Computed values

formula & symmetry & case & theory & remark & result & expt. \\
\hline
Pb2HfRuO6 & P4/mmm & - & DFT (PBEsol) & doubtful & net magnetization 0.1 μB/atom & - \\
PbZnSSe & P3m1 & - & DFT-LDA & - & average volume per atom 23 Å^3/atom & - \\
CuAlTe2 & P3m1 & at 4 GPa & MACE-MPA-0 (machine-learned potential) & - & average volume per atom 26 Å^3/atom & - \\
Al5NP2As2 & R3m & - & MACE-MPA-0 (machine-learned potential) & - & formation energy from the elements -0.5 eV/atom & - \\
CoNi2Si6 & I4/mmm & at p = 4.5 GPa & r2SCAN meta-GGA & - & DOS within ~0.2 eV of EF 0.121 states/eV per atom & - \\
MnFe3 & Cmmm & - & SevenNet-l3i5 (machine-learned potential) & - & formation energy from the elements 0.0 eV/atom & - \\
Y3TlP4 & Pm-3m & - & r2SCAN meta-GGA & - & K0 84 GPa & - \\
K2TlScBr6 & Fm-3m & at p = 4 GPa & PET-OMat-S (machine-learned potential) & - & average volume per atom 34 Å^3/atom & - \\
CdSnO2 & P4mm & at p = 2 GPa & r²SCAN+D3(BJ) & - & frequency of the lowest Γ-point optical mode (negative values denote imaginary frequencies) 115.3 cm⁻¹ & - \\
Nb4AlN5 & R-3m & - & MACE-MPA-0 (machine-learned potential) & - & Hill-averaged shear modulus GH 92.96 GPa; E_VRH 252.1 GPa; stiffness matrix element C11 402.7 GPa; stiffness matrix element C12 228.8 GPa; stiffness matrix element C13 248.7 GPa; stiffness matrix element C33 365.9 GPa & - \\
PdNiAg2 & Pmmm & spins alternating (010) planes & DFT (PBE) & doubtful & DOS within ~0.4 eV of EF 0.944 states/eV per atom & - \\
Na2PdI6 & Fm-3m & - & DFT (PBEsol) & - & formation energy from the elements -0.7 eV/atom & - \\
Ba2LaNbO6 & Fm-3m & - & DFT (PBE) & - & crystal density 5.981 g/cm3; mean nearest-neighbour (NN) spacing 2.259 Å; lattice parameter along the a axis 8.746 Å; average distance from the La site to its 6 nearest neighbors 2.370 Å & a = 8.592 Å (cubic) \\
SrTi3O6 & R32 & - & DFT (PBEsol) & - & lattice parameter along the a axis 5.374 Å; cell length c 13.36 Å; crystal density 4.879 g/cm3; mean nearest-neighbour (NN) spacing 1.987 Å & - \\
WMoN2 & Pmm2 & (100) biaxial strain, ε = -1% & DFT (PBE) & - & DOS within ~0.2 eV of EF 0.529 states/eV per atom; E(ε) − E(0) 4.781 meV per atom; average in-plane stress (tensile positive) -7.558 GPa & - \\
HfNbC2 & P4/mmm & (100) biaxial strain, ε = +1.6% & DFT (PBE) & - & DOS within ~0.2 eV of EF 0.315 states/eV per atom; mean Fermi velocity ⟨vF⟩ 6.820 10⁵ m/s; E(ε) − E(0) 10.81 meV per atom; average in-plane stress (tensile positive) 8.948 GPa & - \\